DFT results

A two-dimensional crystal of SnGeS₂Se₂ in P2₁/m (thickness 1 layer) was studied in rev-vdW-DF2 (remark: doubtful), where its conduction band minimum below the vacuum level equals 5.81 eV. Within HSE06+D3, a two-dimensional crystal of CoAsO₄ in C2/m (2L) is found to have a cleaving energy of 0.30 J m-2.